First-principles data

Task: estimate the optB88-vdW result for a neutral Cu monovacancy in Cu₂Na (space group No. 227) (in the copper-rich limit, using a cell of 48 atoms) (remark: doubtful: it includes the strain energy of another functional's geometry).
Answer: energy of formation 0.8 eV

Task: estimate the DFT (PBEsol) result for a neutral Zn vacancy in ZnS (space group Imm2) (under +0.75% of biaxial strain in the (110) plane, 32-atom cell, Zn-rich).
Answer: energy of formation 4.1 eV

Q: What does PBE+D3(BJ) give for a neutral S monovacancy in Janus PtSSe (space group No. 156) (pure-element reservoirs, 27-atom supercell)?
A: The energy of formation is 2.2 eV.

Task: estimate the DFT-LDA result for neutral antisite Au on the Li sublattice (next to 4 Ga and 4 Li) in AuGaLi₂ (space group No. 216) (pure-element reservoirs, 32-atom supercell) (remark: doubtful: it includes the strain energy of another functional's geometry).
Answer: energy of formation 0.3 eV